First-principles data

free-standing (101) slab of tetragonal (P42/nmc) Hf₀.₅Zr₀.₅O₂ with 5 cation layers, indexed on a 3.6 × 3.6 × 5.2 Å cell, Hf and Zr in alternate planes, in-plane lattice relaxed, with areas as cut, bare / one-shot HSE06 on r²SCAN+rVV10 orbitals and geometries (remark: not checked against measurements) / specific surface energy (mean of both faces): 1.0 J/m2 / ΔE vs. bulk monoclinic (P21/c): 412.8 meV per cation / relative energy of the parent bulk polymorph, referenced to bulk monoclinic P21/c: 125.9 meV per cation
a free-standing (111) film of 5 cation layers cut from monoclinic (P21/c) ZrO2, at -1.5% biaxial strain, bare / PBEsol on r²SCAN+rVV10 geometries (remark: not checked against measurements) / specific surface energy (mean of both faces, relative to the equally strained crystal): 1.2 J/m2 / energy relative to the unstrained bulk monoclinic (P21/c) phase: 380.9 meV per cation / excess energy of the equally strained parent bulk over the zero-strain bulk monoclinic polymorph (P21/c): 13.0 meV per cation / magnitude of the vacuum potential step across the slab: 0.00 eV
free-standing (110) slab of tetragonal (P42/nmc) HfO₂ with 7 cation layers, Miller indices referred to a 3.6 × 3.6 × 5.2 Å cell, clean surface, symmetry-constrained / r²SCAN+rVV10 (remark: not checked against measurements; keeps its phase only while its symmetry is held) / specific surface energy (mean of both faces): 2.2 J/m2 / ΔE vs. bulk monoclinic (P21/c): 643.0 meV per cation / E − E_min (E_min: lowest energy found for this film): 171 meV per cation / magnitude of the vacuum potential step across the slab: 0.00 eV
a free-standing (100) film of 6 cation layers cut from brookite (Pbca) TiO2, indexed on a 9.2 × 5.4 × 5.1 Å cell, with 3 H2O taken up on each face per 28 Å² cell / LDA on r²SCAN+rVV10 geometries (remark: the same calculation in r2SCAN+rVV10 missed its lab check) / specific surface energy (mean of both faces, relative to the crystal and free H2O at 0 K): -1.1 J/m2 / average adsorption energy E_ads per H₂O molecule, referenced to the clean slab (negative if favourable): -1.349 eV
elemental rhodium (Rh) (Fm3̄m, #225), (354)-oriented surface, unreconstructed (111) vicinal / r²SCAN+rVV10 on rescaled PBEsol geometries (remark: not checked against measurements; run without spin, though a magnetic state lies lower) / specific surface energy: 2.9 J/m2